First-principles data

crystal	space group	functional	density of states within about 0.4 eV of the Fermi level [states/eV per atom]
orthorhombic Co$_{2}$NiPtTi$_{2}$W$_{2}$	#65	DFT-LDA	0.972